[RPBE] (001)-oriented orthorhombic Lu2Ni2Zn surface (Immm): adsorption energy of H by RPBE = -0.31 eV
[RPBE] (0001)-oriented trigonal Bi2Sn2Te5 surface (P-3m1): adsorption energy of H by RPBE = 1.31 eV
[RPBE] (110)-oriented tetragonal Na2Au surface (I4/mcm) (remark: relaxed again to a volume 10% larger than its try's): adsorption energy of H by RPBE = 0.02 eV, adsorption energy of Cl by RPBE = -2.37 eV, adsorption energy of H less that of Cl by RPBE = 2.39 eV
[RPBE] (100)-oriented cubic ZnMn2S4 surface (Fd-3m): adsorption energy of H by RPBE = -0.09 eV, adsorption energy of Cl by RPBE = 0.14 eV, adsorption energy of H less that of Cl by RPBE = -0.23 eV